Computed values

Formula; Space group; Functional; Result
GaPt₇; Fm3̄m, No. 225; DFT (r2SCAN); "Pt 5d PDOS at E_F (states/eV/Pt atom) 1.32; Ga 4s PDOS at E_F (states/eV/Ga atom) 0.24; Ga 4p PDOS at E_F (states/eV/Ga atom) 0.077"
Pu2Al3Ge; R-3m; DFT (r2SCAN); "V_zz(Al) 1.96 ×10²¹ V/m²; aluminum electric field gradient (EFG) asymmetry parameter 0.62; Al NQCC (absolute value) 6.94 MHz; highest pure quadrupole resonance frequency of aluminum 1.96 MHz; V_zz(Ge) 5.52 ×10²¹ V/m²; germanium electric field gradient (EFG) asymmetry parameter 0.20"